First-principles data

1. ZnGa2S4 (R-3m): revPBE+D3(BJ) direction-averaged hole mass mh (harmonic mean) 0.875 m_e
2. AgNa₅Li₂O₄ (C2/m, #12): PBE (remark: doubtful) direction-averaged hole mass mh (harmonic mean) 3.253 m_e